{"formula": "1T-PtSe2", "sg": "P-3m1", "case": "sheet, 4 layers", "xc": "PBE+D3(BJ)", "electronic DOS g(E_F) [states/eV per atom]": 0.207}
{"formula": "ordered Na₀.₅Li₀.₅Ta₀.₅Nb₀.₅O₃", "sg": "#146", "xc": "PW91", "remark": "doubtful: it includes the strain energy of another functional's geometry", "alloy formation enthalpy from the R3 parent compounds Li₂TaNbO₆ and Na₂TaNbO₆ [meV/atom]": 14.89}
{"formula": "Ag₂In₃", "sg": "#164", "xc": "vdW-DF-cx", "electronic density of states near the Fermi level (within about 0.2 eV) [states/eV per atom]": 0.384}
{"formula": "Ta₂TiMoC₂", "sg": "#156", "case": "manganese at the titanium position (Mn_{Ti}), 1 in 4", "xc": "r²SCAN", "substitution energy [eV]": 1.4}